DFT results

TlCdInCl6 (P312, No. 149), same cell size and shape as TlHgInCl6
functional: DD-r2SCANH
calculated energy band gap: 6.05 eV